Computed values

[DFT (r2SCAN)] Ni4SeS3 (space group P-6m2), (11-22) surface (remark: may be polar): surface formation energy = 0.9 J m⁻²
[DFT (r2SCAN)] Bi2F10K2Tl (space group P2_1/c), (100) facet (remark: may be polar): surface formation energy = 1.2 J m⁻²